Calculated properties

DFT (LDA) predicts that BCl3 (space group P6_3/m) has an inverse absorption coefficient α⁻¹ at 30.4 nm from time-dependent density functional theory of 299.3 nm, an inverse absorption coefficient α⁻¹ at 58.4 nm from time-dependent density functional theory of 11.5 nm, a reflectivity at 30.4 nm (TDDFT) of 0.25 %, a reflectivity at 58.4 nm (TDDFT) of 7.4 % and an absorption length ratio L_abs(30.4 nm)/L_abs(58.4 nm) of 26.1.
DFT-r2SCAN predicts that CsLuO2 (space group R32) has a magnetization M of 0.0 μ_B/atom.
PBEsol, harmonic predicts that ZrNi2Zn (space group Fm-3m) has a PBEsol frequency of the lowest zone-center optical mode (imaginary given as negative) of 129 1/cm, a highest Γ-point phonon frequency without LO-TO splitting (PBEsol) of 228 1/cm, a minimum phonon wavenumber over wave vectors that double the unit cell (DFT-PBEsol, negative when imaginary) of 52 1/cm, a PBEsol frequency of the most unstable phonon mode (negative, or 0 if no mode is unstable) of 0 1/cm, a maximum phonon frequency (PBEsol) of 228 1/cm and a mean vibrational frequency calculated with the PBEsol functional of 154 1/cm.
r2SCAN+rVV10 predicts that Cs2HgTiCl6 (space group Fm-3m) has a formation energy of -1.9 eV per atom.